DFT results

According to r2SCAN-D4//ωB97X-D3(BJ), gaseous SMe (name: methanethiyl radical) (remark: not checked against measurements) has a vertical IP of 9.15 eV, a vertical electron affinity of 1.65 eV and an anion vertical detachment energy of 1.73 eV.
At the PBE0-D3(BJ)//ωB97X-D3(BJ) level, gaseous ZnEt(NHMe) (name: ethyl(methylamido)zinc) (remark: not checked against measurements) shows a vertical IP of 7.87 eV and an adiabatic ionization potential of 7.63 eV.